Cu₂MgSiS₂Se₂ [C2], P atom occupying a S lattice site (P(S)), 1 out of 8 by r2SCAN+D3(BJ) => substitution energy 1.76 eV
NbHf₃CN₂ [I4mm], Ti atom occupying a Hf lattice site (Ti(Hf)) (4-fold site), 1 out of 15 by HSE06 (remark: doubtful: it includes the strain energy of another functional's geometry) => substitution energy -0.07 eV
InPd₂Zr, (110)-cut slab, thickness ≈ 7 Å, Pb substituted for the outermost In by LDA => work function 4.10 eV
SnGa₂CdO₆ [C2/c], In atom occupying a Sn lattice site (In(Sn)), 1 out of 4 by r2SCAN+D3(BJ)-ATM => net spin moment of the cell 1 μB, largest spin moment on one atom 0.252 μB
InZnLa₆ (100) surface [I4/mmm], film thickness 13.2 Å by SOGGA => density of states within about 0.2 eV of the Fermi level 1.271 states/eV per atom
BiSn₂Pd₉ [P4/mmm], neutral Sn on the Pd site (Sn(Pd)) (site 3 of 4), supercell of 24 atoms by r2SCAN+SOC => density of states within about 0.4 eV of the Fermi level 0.507 states/eV per atom
In4AlAs3Sb2 [Cm] by r2SCAN => volume 29.9 Å³/atom
Mo₄WNb₃ [P4/mmm], Bi atom occupying a W lattice site (Bi(W)), 1 out of 4 by PBEsol => substitution energy 2.82 eV
calcium zirconium oxide (112̄0) surface [R3c], film thickness 8.4 Å by MS1 => electron affinity 1.84 eV
AuIn2 [Fm-3m], W substituting for Au, 1 in 8 by MS-PBEl => density of states within about 0.4 eV of the Fermi level 0.381 states/eV per atom
InSrN [P4/nmm] by rMS-RPBEl (remark: doubtful: it includes the strain energy of another functional's geometry) => formation energy -0.35 eV/atom
AlCuPtMn, (110)-cut slab, thickness ≈ 11 Å, Ga substituted for the outermost Al by PBEsol => net magnetic moment 0.97 μB/atom
Al₄Ba₄P₄ON [Cmmm] by r2SCAN => density of states within about 0.4 eV of the Fermi level 0.314 states/eV per atom, energy of mixing from Ba2Al2P2O and Ba2Al2P2N in the I4/mmm structure -13.19 meV/atom
ordered In₀.₅Ga₀.₅Sb [C222], Hg atom occupying an In lattice site (Hg(In)), 1 out of 8 by PBEsol => density of states within about 0.4 eV of the Fermi level 0.396 states/eV per atom
γ-molybdenum monocarbide [P6̄m2], Ca atom occupying a Mo lattice site (Ca(Mo)), 1 out of 18 by HSE06 => substitution energy 6.22 eV
SnV₅ (100) surface [Cmmm], film thickness 4.3 Å by HSE06 => density of states within about 0.2 eV of the Fermi level 0.827 states/eV per atom